Simulation summary

Formula	Space group	System	Functional	Remark	Result
BN	F-43m	C on B's site next to a vacancy of B, charge +1, Cs symmetry, atom: the defect's C, with 4 N as neighbours	HSE06 at r2SCAN's lattice	-	Einstein frequency along the stiffest axis (all other atoms fixed) 980 1/cm
Cu	#225	Si adatom on the (111) surface, step-bound Si* with 1 Cu(foot), 2 Cu(edge) and 2 Cu(terrace) as bonded neighbors, 1 Si* per 7.6 Å of close-packed B step (triangular microfacet), unreconstructed vicinal (332), 11.7 Å terraces	RPBE on rescaled PBEsol geometries	not checked against measurements	relative energy ΔE with respect to the most favorable terrace site -0.75 eV
indium zinc oxide (amorphous, 1 In per 5 Zn)	-	O atom (bonded to 4 Zn; 3.37 Å from the defect) at an O vacancy (charge 0; the missing O was bonded to 1 In and 3 Zn; nearest metals Zn at 1.7 Å, Zn at 1.9 Å, Zn at 2.0 Å, In at 2.6 Å and Zn at 3.1 Å)	r2SCAN	not checked against measurements; a learned potential made the glass; it may ionize in a larger cell; with the core hole its sign may differ	initial-state contribution to the O 1s binding energy shift from the average over O atoms in the defect-free film -0.40 eV; initial-state O 1s core-level binding energy shift relative to the same atom in the defect-free structure -0.18 eV
isolated W adatom on Ta(110) with 25% Mo in the top layer	-	-	transition-state theory on PBEsol with r2SCAN+rVV10's prefactor	not checked against measurements; the added element's arrangement is assumed; the prefactor is assumed, and may be tenfold off	kex per path, adatom ↔ surface atom (T = 25 °C) 3.5e-19 s⁻¹; kex per path, adatom ↔ surface atom (T = 100 °C) 5.5e-13 s⁻¹; kex per path, adatom ↔ surface atom (T = 250 °C) 6.3e-06 s⁻¹; kex per path, adatom ↔ surface atom (T = 400 °C) 0.051 s⁻¹
AlCl3 adsorbed on Al-terminated θ-CuAl2(001) precovered with 1.1 iPr-amd per nm²	-	1.83 nm² cell, iPr-amd: N,N'-diisopropylacetamidinate	r2SCAN+rVV10//rev-vdW-DF2	the same calculation in rev-vdW-DF2 missed its lab check on clean surfaces; the clean surface's cell may differ in width	shift in adsorption energy vs. the clean surface (positive if weaker) -0.28 eV
Si0.5Ge0.5(100)-(2×1), with one H on each dimer atom, then modified (added O: 13.1 per nm²)	-	recoil ejection of SiO from the surface, kick along the outward normal to the group SiO as a whole with ligands that it shared with its neighbours, which has 3 Si-O and 1 O-Si bonds to the surface and whose Si lies 4.83 Å below the highest atom, 1.22 nm² cell at 0 K, one trajectory after a recoil of 22.4 eV	r2SCAN molecular dynamics	-	F_restoring on SiO at t = 224.56 fs 0.03 eV/Å
indium gallium oxide (amorphous, 2 In per 1 Ga)	-	O atom (bonded to 2 In and 2 Ga; to 1 In and 2 Ga without the defect; 3.27 Å from the defect) at interstitial H (charge -1; as a hydroxyl; nearest metals Ga at 2.5 Å, In at 2.5 Å, In at 2.9 Å, In at 2.9 Å and Ga at 2.9 Å)	HSE06 on r2SCAN geometries	such values missed their lab check; a learned potential made the glass; metals trap two of the electrons, and in HSE06 such forms are almost never as stable as charge +1; includes a lasting rearrangement of the glass	nuclear quadrupole coupling constant C_Q of ¹⁷O -1.62 MHz
the reaction CH3CH2OH* → CH2CH2OH* + H* on Ru(0001) precovered with 9.8 CO per nm²	-	1.02 nm² cell	harmonic transition-state theory on r2SCAN+rVV10//rev-vdW-DF2	the same calculation in rev-vdW-DF2 missed its lab check on clean surfaces' barriers	base-10 logarithm of the forward reaction rate constant in s⁻¹ at 200 °C 3.1; base-10 logarithm of the forward reaction rate constant in s⁻¹ at 300 °C 4.7; base-10 logarithm of the forward reaction rate constant in s⁻¹ at 400 °C 5.8; log10 of the site-normalized backward rate constant in s⁻¹ at unit coverages, 300 °C 3.5
clean Al(100) surface	-	one impact of a neutral 25 eV Ar atom, θ = 0°, trajectory passing 1.06 Å from one outermost Al and 1.96 Å from a second outermost Al, substrate at 0 K	RPBE on r2SCAN geometries	not checked against measurements; one trajectory, not a mean	net impact-induced energy change after slab relaxation, counting departed species at rest and taking the unimpacted slab plus free projectile as zero 1.37 eV
InGaZnO4 in the amorphous phase	-	In atom (bonded to 6 O; 3.75 Å from the defect) at an O vacancy with one H 3.5 Å away (charge -1; as H on metal; the missing O was bonded to 3 In and 1 Ga; the metals nearest to the vacant site are In at 1.6 Å, In at 1.8 Å, In at 2.2 Å, Zn at 3.5 Å and Ga at 3.6 Å)	LAK on r2SCAN geometries	such values missed their lab check, which had only other elements; a learned potential made the glass; metals trap two of the electrons, and in HSE06 such forms are almost never as stable as charge +1; the sign means little, as η is near 1	¹¹⁵In quadrupolar coupling constant C_Q 90 MHz
β-Ga2O3	C2/m	Zr on Ga's site next to a vacancy of Ga, on the Ga site with 4 O neighbours at a mean 1.84 Å and the Ga site with 6 O neighbours at a mean 2.00 Å, net spin 1 μB at charge -1 and 0 μB at charge -2, in a metastable form at charge -1 and -2	DD-r2SCAN + one-dimensional multiphonon theory with HSE06 coupling	one charge is never the lowest (negative U); such values missed their lab check badly, and real capture can be far faster	direct multiphonon electron capture cross-section at room temperature, charge state -1 1.3e-20 cm²
gallium arsenide GaAs	-	C_As-Vac_As, charge +1, spin 1/2, about Cs symmetry, nucleus: Ga with 3 As at 2.44 to 2.45 Å, with the most spin	DD-PBE0 on HSE06 geometries	this charge is never the stable one; the isotropic part lacks core polarization	⁶⁹Ga isotropic hyperfine coupling 552 MHz; ⁶⁹Ga anisotropic hyperfine parameter b (A∥ = a + 2b) 60.3 MHz
Ga-for-Ti substitution in amorphous Ti42Si8N50	-	arithmetic mean over sites	RPBE on r2SCAN geometries	not checked against measurements; a learned potential made the glass; only 2 sites gave a value; sites were chosen for an easy hop of the host's atom	binding energy to a neighboring Ti vacancy (positive = attractive) 0.12 eV
the transition state of the gas-phase protolysis Pt(MeCp)(CH3)(OH)2 + H2O → Pt(MeCp)(OH)3 + CH4	-	singlet path	ωB97X-D3(BJ)	-	bond-forming H···C distance 1.34 Å; forming-bond H-C Mayer BO 0.51
indium phosphide InP	-	P_In-Vac_In, charge 0, spin 1/2, about Cs symmetry, nucleus: P with 4 In at 2.56 to 2.57 Å, 4.06 Å from the atom with the most spin	HSE06	a lower, rearranged state exists; the isotropic part lacks core polarization	isotropic hfcc a(³¹P) 30.4 MHz; ³¹P dipolar HFC A_dip (A∥ = A_iso + 2A_dip) 14.2 MHz
the reaction AlH3(N(CH3)3)* → AlH3* + N(CH3)3* on Al-terminated γ-TiAl(110) precovered with 8.8 Cl per nm²	-	1.37 nm² cell	harmonic transition-state theory on r2SCAN+rVV10//rev-vdW-DF2	the same calculation in rev-vdW-DF2 missed its lab check on clean surfaces' barriers; the layer has a lower arrangement that the search missed; the surface itself rearranges; counts from the reactant's rearranged layer; the search may have missed a lower arrangement of the layer; may include a further rebuilding of the surface; the layer is metastable; only an estimate, as no saddle converged; the slab's lower magnetic state isn't used; may be too fast, as any rise to the separated fragments isn't counted	log₁₀ of the reaction probability per gas-surface collision at 300 °C, without blocking by the layer 0.0
an O vacancy with added N near the interface of amorphous Al2O3 on ZnO(11-20)	-	0.5 Å into the amorphous Al2O3 from interface 1	HSE06	one site in one model; the defect moves or rebonds away from this site	M_tot (spin) for charge state +4 1 μ_B; length of the shortest bond formed by the N atom, with O, charge state +4 1.283 Å; q_IAO(N), charge state +4 0.10 e; largest atomic Hirshfeld spin population, on N, charge state +4 0.51 μ_B
SiHOCH(CH3)2 adsorbed on Si/Ti-terminated Ti5Si3(0001)	-	-	RPBE//rev-vdW-DF2	the same calculation in rev-vdW-DF2 missed its lab check; the program warned about an electronic state	formation energy w.r.t. CH4(g) + H2O(g) + SiH4(g) + H2(g) 1.10 eV
half-monolayer (2×1) phase of O in triply coordinated sites on Mo(110)	-	C atom (in C12H10Co2O6; bonded to 3 C and Co) of reacted dicobalt hexacarbonyl tert-butylacetylene (rearranged), adsorbate coverage of 0.55 per nm²	r2SCAN ΔSCF on r2SCAN+rVV10 geometries	its lab check passed, but had no case like this; other products may be lower	C 1s binding energy (referenced to the Fermi level, calibrated to one measured line) 284.46 eV
gas-phase dissociation Ni(dmae)2 → Ni(dmae) + dmae	-	dmae: 2-dimethylaminoethoxo	PBE0-D3(BJ)//ωB97X-D3(BJ)	not checked against measurements; the double hybrid and the other functionals disagree	ΔE_diss(0 K) 4.19 eV
ScAl7N8	Cm	interstitial Ar, an ordered alloy, with the pure elements as reservoirs	HSE06	a lower state may be missing; the guest may have taken a host atom's site; not checked against measurements	defect formation energy of the +3 charge state for EF at the valence band edge 4.09 eV; defect formation energy of the +2 charge state for EF at the valence band edge 5.34 eV
alpha-quartz SiO2	#154	Hf_Si-O_i, charge +2, spin 1, about C1 symmetry, nucleus: O with 1 Si at 1.62 Å and 1 Hf at 1.93 Å, 2.57 Å from the atom with the most spin	HSE06	-	¹⁷O A-tensor eigenvalue of smallest magnitude -1.98 MHz; intermediate-magnitude principal value of the ¹⁷O hyperfine tensor -2.38 MHz; ¹⁷O HFC principal value Aii (greatest in magnitude) -10.4 MHz; core contribution to the ¹⁷O Fermi contact term 2.08 MHz
Ru/Si-terminated CsCl-type RuSi(110) precovered with 14.4 Si per nm², with SiH2I2 adsorbed	-	simulation cell of 0.97 nm² in the surface plane	optB88-vdW//rev-vdW-DF2	the same calculation in rev-vdW-DF2 missed its lab check on clean surfaces	ΔE_ads (negative for stable adsorption) -0.66 eV
sphalerite (ZnS)	-	Zn-vacancy-assisted migration of Zn-site In, path: the lowest for long-range travel, charge -1	r2SCAN	a rival form or path lies close; not checked against measurements	lowest eigenvalue of the saddle-point elastic dipole tensor relative to the orientation-averaged ground state (positive for lattice expansion) -2.1 eV; intermediate principal component of the activation elastic dipole, saddle point minus orientation-averaged ground state (positive if it expands the crystal) 2.1 eV; maximum eigenvalue of the elastic dipole difference P_saddle − ⟨Pgs⟩, with ⟨ ⟩ the average over orientations (positive = expansive) 4.1 eV